First-principles data

Crystal & Symmetry & Case & Method & Remark & Calculated energy gap [eV] & lab value \\
\hline
InAlBAs₃ & Pm & Pm ordering, 67% unlike pairs & DFT (PBEsol) & - & 0.00 & - \\
Ca₂NiN₂ & I4/mmm & +1.2% shear deformation between [001] and [110] & AM05 & doubtful: the gap is so narrow that the bands may be crossed or inverted & 0.10 & - \\
SrPbSCl₂ & P2/m & - & r2SCAN+rVV10 & - & 2.57 & - \\
SnGe₅Pb₂ & Pmm2 & - & DFT (r2SCAN) & - & 0.00 & - \\
Mg₂CrTaN₄ & P2/m & under uniaxial strain of -0.75% in the [100] direction & hybrid DFT (HSE06) & - & 1.62 & - \\
RhSn₂ & Fddd & - & BEEF-vdW & - & 0.00 & RhSn2 (C16, I4/mcm): band gap 0 eV (a metal, no gap) \\
Ca₂TiGeO₆ & I4/m & - & optB88-vdW & - & 2.62 & - \\
Rh₅Pt & Cmmm & - & hybrid DFT (HSE06) & - & 0.00 & - \\
PbGeSi & P3̄m1 & (0001) in-plane biaxial strain of +2.4% & HSEsol+SOC & - & 0.00 & - \\
Zr₂TiS₄Se₂ & P3m1 & under uniaxial strain of +1% in the [112̄0] direction & r2SCAN+D3(BJ) & - & 0.26 & - \\
ZnGaAlSe₂TeS & P1 & - & evGW@r2SCAN & - & 2.92 & - \\
Au₂ZnGa₃ & P4₂/mcm & - & hybrid DFT (HSE06) & - & 0.00 & - \\
Ta8Co2AlGa & P422 & - & HISS & - & 0.00 & - \\
CrMoAs₂ & Pmc2₁ & - & hybrid DFT (HSE06) & - & 0.00 & - \\
Lu₂GeTe & I4̄2d & - & hybrid DFT (HSE06) & - & 0.92 & - \\
MgMoN₂ & P6₃/mmc & (0001) in-plane biaxial strain of +1.5% & PBE0@PBE & - & 1.65 & - \\